Crystal & Symmetry & Method & Remark & Polycrystalline transverse sound velocity [km s⁻¹] & Debye characteristic temperature from elastic data [K] \\
\hline
AuCuRb10O4Te2 & I4/mmm & MACE-MPA-0 (machine-learned potential) & - & 1.600 & 164.1 \\
Ti2Cu3Si & P63/mmc & r²SCAN & - & 3.793 & 529.9 \\
Cu4Y3Si2Ge2 & Cm & SevenNet-0 (machine-learned potential) & - & 2.461 & 317.8 \\
Ga2Al2NPAs2 & C2 & PBEsol & - & 3.428 & 429.2 \\
HfTi3P5 & Cm & PET-MAD-S 1.6 (machine-learned potential) & - & 3.986 & 506.1 \\
CoPt2Ni2 intermetallic & R3m & PBEsol & - & 2.640 & 377.7 \\
NaLi2Ba3SbBi2 & Amm2 & MACE-MPA-0 (machine-learned potential) & - & 1.689 & 170.9 \\
Li3ZnSc8Ni4 intermetallic & I4/mmm & PET-OMat-S (machine-learned potential) & - & 2.831 & 356.6 \\
Co4Cu intermetallic & R-3m & r²SCAN & - & 3.220 & 482.4 \\
Ba4SrCa3Bi4 intermetallic & I-42m & r²SCAN & - & 1.520 & 147.0 \\
Co4ZrNbGe4 & Cmmm & r²SCAN & - & 3.231 & 445.3 \\
SnGe2SiSe4S4 & P2 & PET-OMat-S (machine-learned potential) & - & 1.833 & 197.0 \\
Ti2CoNi3Al10 intermetallic & Amm2 & EAM (force field) & doubtful: it relaxed to a cell whose proportions differ from the given one's by over 8% & 2.846 & 379.8 \\
AuPd2Co3Y6C3 & C2/m & PET-OMat-S (machine-learned potential) & - & 2.706 & 343.6 \\
Ta3NbRu2 intermetallic & Amm2 & PBEsol & - & 2.220 & 294.4 \\
Pd5YMgAsP & P4mm & r²SCAN & - & 2.284 & 301.2 \\